First-principles data

r2SCAN+rVV10 run on clean CoSi2(111) terminated by a Si-Co-Si trilayer, full inhibitor layer of (dimethylamino)trimethylsilane (bound by SiMe3(NMe2) → SiC5H14N* + H*), 1.10 nm² periodic slab, molecular surface concentration 2.7 nm⁻² finished: mean d_C-Si at the adsorbate-surface interface = 1.98 angstrom, mean Bader (QTAIM) charge of a molecule's largest adsorbed fragment = -0.54 e, inhibitor-induced change in the dipole moment of the cell, relative to the uninhibited surface, positive if its positive end points away from the surface = 0.87 e Å